m-ZrO$_{2}$, Te replacing O, charge -1, spin 1/2, on the O site with 3 Zr at a mean 2.09 Å, about C1 symmetry, nucleus: Zr with 7 O at 2.04 to 2.30 Å, 3.07 Å from the atom with the most spin; HSE06 (remark: hardly checked against measurements for such a metal; much of the isotropic part may be the PAW potential's error; the isotropic part is numerically unsure by about 3 MHz; the orbital term is left out, and may be large; the isotropic part lacks core polarization); isotropic component of the ⁹¹Zr hyperfine tensor 28.0 MHz